formula; symmetry; system; method; remark; result
4H-SiC; -; Ba dopant on a Si site, 4H structure, k site of the Si sublattice, defect charge -2, 1e20 defects per cm³, phonon-carrier scattering excluded; HSE06 (partly with r2SCAN force constants) + T-matrix and Boltzmann transport; "the same calculation in r2SCAN missed its lab check on dopants that give free carriers; the defect's scattering is probably a little low; from a small supercell, whose images affect the defect strongly"; "average defect scattering rate of 2 THz phonons from the force-constant difference alone 0.75 ns⁻¹; average defect scattering rate of 3 THz phonons from the force-constant difference alone 4.6 ns⁻¹; average defect scattering rate of 4 THz phonons from the force-constant difference alone 32 ns⁻¹; average defect scattering rate of 6 THz phonons from the force-constant difference alone 290 ns⁻¹; average defect scattering rate of 8 THz phonons from the force-constant difference alone 160 ns⁻¹; average defect scattering rate of 12 THz phonons from the force-constant difference alone 98 ns⁻¹"
amorphous SiO2; -; reaction Si-O + H2O → Si-OH + H-O of one molecule with one Si-O bond, at one 1.65 Å bond picked for a low product, with the attacked Si bonded to 4 O, and the leaving O to 2 Si at an angle of 157° to the bond; r2SCAN+rVV10; a learned potential made the glass; "zero-point shift in the energy of the molecular precursor state at the bond (free gas and empty glass as reference) 0.13 eV; zero-point energy (ZPE) contribution to the transition state energy, referenced to the isolated molecule and the empty glass 0.02 eV; ΔZPE of reaction (vs. free molecule + bare glass) 0.11 eV"
clean (110)-oriented RuAl surface; -; "surface Ru atom (bonded to 6 Al and 4 Ru, and to N and O of the adsorbate; level with the adsorbate-free surface's top heavy atom) beside reacted NO (split into N (on Al and Ru) and O (on Al and Ru)), coverage 1.00 × 10¹⁴ cm⁻²"; PBEsol ΔSCF on r2SCAN+rVV10 geometries; "its lab check passed, but had no case like this; other products may be lower"; Ru 3d5/2 binding energy shift relative to the substrate peak 0.69 eV
HfCl4 adsorption complex on hydroxylated m-HfO2(-111) (2.3 terminal OH/nm², 2.3 bridging OH/nm², 2.3 H2O/nm²); -; not dissociated, surface concentration 0.76E14 cm-2; RPBE-D3//r2SCAN+rVV10; "not checked against measurements; a bond of the surface opens"; ΔE_ads (negative means binding) -1.99 eV
CH2C(O)CO on Cu(111); -; -; r2SCAN+rVV10//rev-vdW-DF2; the same calculation in rev-vdW-DF2 missed its lab check; E_f [CH4(g)/H2O(g)/H2(g) reference] 5.66 eV
mono-H-terminated Si(111), one H per top-layer Si; -; etch step (*Si)GeH3 + HF(g) → *SiH + GeH3F(g) (HF breaking the last Ge-Si back bond), A = 1.15 nm² per surface cell; r2SCAN+rVV10; -; d(Si–H) of the new bond in the product 1.50 angstrom
the gas-phase dissociation Fe(CO)3(PH3) → Fe(CO)3 + PH3; -; -; ωB97M-V//ωB97X-D3(BJ); "not checked against measurements; a ground state's spin is unsure"; bond dissociation energy at 0 K 1.16 eV
amorphous SiN:H containing 20 at.% hydrogen (modeled as Si44N62H26); -; reaction Si-H + H2S → Si-SH + H2 of one molecule with one Si-H bond, scissile bond 1.48 Å, one site picked for a low-lying TS, Si reaction center bound to 1 H and 3 N, departing H bound to 1 Si; rev-vdW-DF2 on r2SCAN+rVV10 geometries; "the same calculation in r2SCAN+rVV10 missed its lab check on reaction energies; the glass is a bond-switching model; other bonds change too"; final-state energy relative to the free reactant molecule and pristine glass (by-product in the gas phase, negative if exoergic) -0.50 eV
the gas-phase dissociative ionization e⁻ + PH(CF3) → P(CF3) + H⁺ + 2 e⁻; -; -; PBE0-D3(BJ)//ωB97X-D3(BJ); not checked against measurements; thermodynamic threshold (T = 0 K) 16.84 eV
interstitial O in a non-crystalline In-Ga-Zn mixed oxide (In:Ga:Zn = 4:1:1 by moles of metal); -; mean over 3 sites with 4 In around the defect's anion, Fermi level at the conduction band minimum, against ½O2; DFT-HSE06; "a learned potential made the glass; not checked against measurements, and a related check on crystals missed"; E_f (q = -2) -0.32 eV
1.5% biaxially compressed SiO2/Si(001); -; "O atom (bonded to 2 Si at 1.63 to 1.65 Å with an angle of 132°; 3.3 Å from the defect's centre; 1.8 Å into the amorphous SiO2 from the interface) at an O vacancy (charge 0; 0.4 Å into the Si from the interface) in a stack"; HSE06 ΔSCF; "atoms' shifts narrowly missed their lab check; one small model of the interface"; O 1s chemical shift from the average binding energy in the bulk-like region of the amorphous SiO2 in the absence of the defect -0.75 eV
W single atom + V_Se(top) in free-standing GaSe monolayer; -; in its most strongly bound position; r2SCAN+rVV10; -; "height relative to the layer mid-plane (negative below) 0.13 angstrom; q_Bader(W) 0.15 e; Hirshfeld magnetic moment of W 1.22 μ_B; total magnetisation 2 μ_B; shortest W–Ga interatomic distance 2.47 angstrom; shortest W–Se interatomic distance 2.76 angstrom"
H-covered Si(001)-2×1; -; reaction GeCl2(g) + H* → GeHCl2* (insertion in a surface bond) at a surface Ge atom next to Ge, 2.36 nm² cell; HSE06-D3(BJ)//r2SCAN+rVV10; its k-points omit Γ, so the gap may be too wide; "computed thin-slab band gap with surface states for the starting surface 2.42 eV; slab HOMO energy vs. vacuum before reaction -5.61 eV; E_LUMO of the slab vs. vacuum (before the step) -3.19 eV; computed band gap of the thin slab at the transition state (surface states included) 1.88 eV; computed HOMO–LUMO gap of the thin slab with adsorbed reaction products (including surface states) 2.42 eV"
the gas-phase reaction Al(CH3CH(CH3)O)I2 → Al(CH3)I2 + CH3CHO; -; -; ωB97M(2)//PBE0-D3(BJ); "the same calculation in ωB97M-V missed its lab check on main-group barriers; the saddle lies below the separated products"; Eyring activation enthalpy at 298 K (single step) 153.6 kJ/mol
ZrO2 in the tetragonal P42/nmc phase; -; +2% biaxial strain relative to the polar phase's (101) plane, lowest-energy orientation for this phase; r2SCAN+rVV10; -; "average Bader charge per Zr atom 2.70 e; average Bader charge per O atom -1.35 e"
first intermediate along the pathway for aqueous Si–Sn cleavage by HF in SiGeSn modeled as the SiF3-SnH3 cluster; -; "3 further explicit waters, etchant at 1 mol/L, associative path; at this point: adduct"; ωB97M-V/SMD//B3LYP-D4; -; "WBI of the Si–Sn bond to the leaving group 0.87; IAO atomic charge at the Si centre 1.65 e; leaving Sn atom charge (IAO) 0.40 e"
a-InGaZnO (In:Ga:Zn = 3:1:1); -; "In atom (bonded to 5 O; 3.31 Å from the defect) at an O vacancy (charge 0; the missing O was bonded to 2 In and 1 Zn; nearest metals In at 1.7 Å, Zn at 1.8 Å, In at 1.9 Å, In at 3.3 Å and Zn at 3.3 Å)"; LAK on r2SCAN geometries; "such values missed their lab check, which had only other elements; a learned potential made the glass; it may ionize in a larger cell; includes a lasting rearrangement of the glass"; C_Q(¹¹⁵In) 86 MHz
AlIn3As4; P-43m; Ta dopant on an Al site, ordered compound, μi set to the pure elements; rev-vdW-DF2 with HSE06 band edges; not checked against measurements; "energy of defect formation with the Fermi level at the gap centre 2.18 eV; most stable charge state with the Fermi level at midgap 2 e"
isolated neutral Fe–Re diatomic system; -; lowest state found, E(AB) − E(A) − E(B); scalar-relativistic MP2; "not checked against measurements; lacks spin-orbit coupling, which matters here; far from CCSD(T), as second order isn't enough"; "energy relative to the separated atoms at R = 1.3 Å 20.35 eV; energy relative to the separated atoms at R = 1.4 Å 8.584 eV; energy relative to the separated atoms at R = 1.5 Å 1.968 eV"
θ-TaN; -; r2SCAN-relaxed structure; DFT-r2SCAN; its Fermi surface is small, so slight doping could change this greatly; Fermi velocity averaged over the Fermi surface 4.46 ×10⁵ m/s
wz-ZnO with a cation-site Mg concentration of 25%; -; fully relaxed Zn36Mg12O48 supercell, one special quasi-random structure; DFT-HSE06; this method missed its lab check; computed electronic band gap (counting any defect levels) 3.10 eV
AlH3(N(CH3)3) on NiAl(110), mixed Al/Ni termination; -; -; detailed balance with unit sticking on RPBE//rev-vdW-DF2; the same calculation in rev-vdW-DF2 missed its lab check on binding energies; "log10 of the desorption rate constant in s⁻¹ at 200 °C 6.6; log10 of the desorption rate constant in s⁻¹ at 300 °C 8.4; log10 of the desorption rate constant in s⁻¹ at 400 °C 9.6"
InGaZnO4 (R3m) with W on 25% of the Zn sites (3.1×10²¹ cm⁻³); -; crystal with Ga and Zn in separate layers, periodic array of neutral dopants, at the undoped r2SCAN lattice, site symmetry m, no spin-orbit coupling; HSE06 on r2SCAN geometries; "this method missed its lab check; another form is close in energy, and other methods may prefer it"; "electron optical mass 0.685 m₀; intraband plasma frequency 2.48 eV"
C_Se substitutional impurity in free-standing monolayer SnSe with a puckered honeycomb lattice; -; -; DFT-HSE06; such sites, shapes and spins missed their lab check; "N_↑ − N_↓ (q = +2) 0.0 μ_B; d(C–Se) to the nearest neighbour at q = +2 1.97 angstrom; atomic charge of C by Bader partitioning, total charge +2 -1.27 e; N_↑ − N_↓ (q = +1) 1 μ_B; d(C–Se) to the nearest neighbour at q = +1 1.93 angstrom; atomic charge of C by Bader partitioning, total charge +1 -1.23 e"